First-principles data

bare (111) face of copper, inhibitor layer of trimethoxy(phenyl)silane (bound by SiPh(OMe)3 → SiC9H13O3* + ½ H2), 1.48 nm² supercell / RPBE//r2SCAN+rVV10 (remark: r2SCAN+rVV10 missed its lab check on layers' densities and losses; this layer may not form) / coverage-dependent reaction energy per added molecule (0 to 0.7 molecules per nm²) 2.21 eV / coverage-dependent reaction energy per added molecule (0.7 to 1.3 molecules per nm²) 2.21 eV